Computed values

[GGA-PBEsol] Lu2S2Te (space group Immm): formation energy from the elements = -1.79 eV/atom
[MACE-MPA-0 (machine-learned potential)] Ba4SrAu2O8 (space group I4/mmm): formation energy from the elements = -2.00 eV/atom